Relaxed structures from a DFT study of the aqueous cleavage of the Ge-O bond of Ge(OH)3-OGe(OH)3 (a cluster model of GeO2) by F⁻; 1 further explicit water

They can include metastable forms and fragments. Learned potentials proposed many of the starting structures.

The reactants' complex (1 F, 2 Ge, 8 H and 8 O atoms, charge -1, singlet), relaxed in B3LYP-D4 in a continuum of water:
19
pbc="F F F"
O 0.779 2.129 -0.704
Ge -0.852 1.595 -0.265
O -1.705 3.101 0.097
O -1.668 0.718 -1.566
O -0.811 0.598 1.215
Ge -0.094 -1.006 1.524
O -0.799 -2.236 0.474
O -0.525 -1.511 3.164
O 1.674 -0.903 1.383
F -0.307 -1.443 -1.929
O 1.925 -0.301 -1.293
H 1.322 1.345 -0.972
H -2.628 2.956 0.361
H -1.183 -0.141 -1.764
H -0.632 -2 -0.49
H -0.192 -0.904 3.846
H 1.918 -0.698 0.445
H 2.658 -0.51 -1.891
H 1.12 -0.79 -1.635

The products' complex (1 F, 2 Ge, 8 H and 8 O atoms, charge -1, singlet), relaxed in B3LYP-D4 in a continuum of water:
19
pbc="F F F"
O -1.532 2.191 3.09
Ge -0.875 1.228 1.758
O -2.031 -0.057 1.336
O 0.629 0.546 2.396
O -0.576 2.293 0.365
Ge 0.716 -1.014 -1.27
O -0.694 -1.749 -0.39
O 0.715 0.788 -1.535
O 1.618 -0.87 0.353
F -0.263 -1.205 -2.884
O 2.036 -2.014 -1.992
H -2.371 2.626 2.867
H -1.598 -0.7 0.717
H 1.052 -0.004 1.673
H -1.363 -2.012 -1.041
H 0.305 0.984 -2.393
H 2.533 -0.587 0.211
H 1.811 -2.232 -2.91
H -0.111 1.789 -0.353

An intermediate (1 F, 2 Ge, 8 H and 8 O atoms, charge -1, singlet), relaxed in B3LYP-D4 in a continuum of water:
19
pbc="F F F"
O 2.168 2.69 0.101
Ge 1.396 1.111 0.408
O 2.747 0.014 0.084
O 0.882 1.011 2.116
O 0.019 0.855 -0.647
Ge -1.611 -0.013 -0.354
O -0.867 -1.634 -0.696
O -2.398 0.904 -1.692
O -1.699 0.589 1.36
F -3.256 -0.881 -0.082
O 1.698 -2.441 -0.376
H 1.602 3.433 0.365
H 2.42 -0.91 -0.086
H -0.092 0.851 2.108
H -1.536 -2.331 -0.605
H -1.747 1.516 -2.072
H -2.464 0.202 1.814
H 0.753 -2.171 -0.514
H 1.985 -2.796 -1.231
